Computed values

Crystal, Case, Functional, Remark, Transition level above valence band of amorphous In2O3 (0/-1) [eV], Transition level above valence band of amorphous In2O3 (-1/-2) [eV]
interstitial O near the interface of amorphous HfO2 on amorphous In2O3, "1.1 Å into the amorphous In2O3 from interface 2, bonded to 2 In + 1 O at charge +2, bonded to 1 Hf + 3 In at charge -2", TASK, one site in one model; a metastable level in HSE06; the glass itself may hold the carrier; includes a wider rearrangement of the stack; the defect moves or rebonds away from this site; not converged with the cell's size; the same calculation in HSE06 missed its lab check, 1.30, 0.57